{"formula": "Be2Cd2S7Zn3", "sg": "#8", "case": "In replacing Cd (InCd) (site 2 of 2), on 1 of 6 sublattice sites", "xc": "vdW-DF2", "remark": "doubtful: the moment doesn't fit the electron count, so bands are partly filled on this k-mesh", "net spin moment of the cell [μB]": 0.891, "largest spin moment on one atom [μB]": 0.223}
{"formula": "CuSn3Sr3", "sg": "#2", "xc": "HSEsol", "density of states within about 0.4 eV of the Fermi level [states/eV per atom]": 0.269}
{"formula": "BaMnO6Pt", "sg": "#149", "xc": "r²SCAN", "lattice constant a [Å]": 5.120, "lattice constant c [Å]": 5.711, "density [g/cm³]": 6.191, "mean distance to the nearest neighbour [Å]": 1.970, "shortest distance between two atoms [Å]": 1.873}
{"formula": "HfZr2N", "sg": "R-3m", "case": "C substituting for N, 1 in 7", "xc": "r²SCAN", "substitution energy [eV]": 1.8}
{"formula": "MnO8Pt3", "case": "2D sheet", "xc": "PBEsol", "largest spin moment on one atom [μB]": 2.613}
{"formula": "BaCuSe3Sn", "sg": "#11", "case": "(001) surface, 8.6-Å-thick slab", "xc": "PBEsol", "density of states within about 0.2 eV of the Fermi level [states/eV per atom]": 0.584}
{"formula": "ordered Cd0.125Zn0.875Se0.125Te0.875", "sg": "#6", "xc": "r²SCAN", "lattice constant a [Å]": 7.485, "lattice constant b [Å]": 4.320, "lattice constant c [Å]": 14.37}
{"formula": "CuSbSe", "sg": "#198", "xc": "BEEF-vdW", "remark": "doubtful: it includes the strain energy of another functional's geometry", "energy of formation [eV per atom]": 0.0}
{"formula": "double perovskite AlO6Sr2Ta", "sg": "#225", "case": "Mn replacing Ta (MnTa), on 1 of 4 sublattice sites", "xc": "PBEsol", "remark": "doubtful: the moment doesn't fit the electron count, so bands are partly filled on this k-mesh", "net spin moment of the cell [μB]": 2.66, "largest spin moment on one atom [μB]": 2.206}
{"formula": "HgSeSn", "sg": "#156", "xc": "HSE06", "theoretical band gap [eV]": 0.4}
{"formula": "Ge2PdSrZn", "sg": "#119", "case": "(100) surface, 8.5-Å-thick slab", "xc": "r²SCAN", "work function [eV]": 3.8}
{"formula": "InN3Sc2", "sg": "#15", "case": "(010) surface, 14.4-Å-thick slab", "xc": "PBEsol", "surface energy [J/m²]": 2.2}
{"formula": "In2O3", "sg": "#12", "case": "(001) surface, 13.2-Å-thick slab", "measured": "In2O3 (Ia-3): electron affinity 4.5 eV", "xc": "PBEsol", "electron affinity [eV]": 5.8}
{"formula": "Cu9Pd2Rh", "sg": "#123", "case": "Pt replacing Pd (PtPd), on 1 of 8 sublattice sites", "xc": "PBEsol", "density of states within about 0.4 eV of the Fermi level [states/eV per atom]": 0.608}
{"formula": "AlBiCa2O6", "sg": "#14", "case": "Sb replacing Bi (SbBi), on 1 of 4 sublattice sites", "xc": "r2SCAN0", "theoretical widest gap near the Fermi level [eV]": 4.442, "theoretical gap between filled and empty levels [eV]": 4.442}
{"formula": "AlAsCaO", "sg": "#186", "case": "(11-20) surface, 3.9-Å-thick slab", "xc": "PBEsol", "surface energy [J/m²]": 0.8}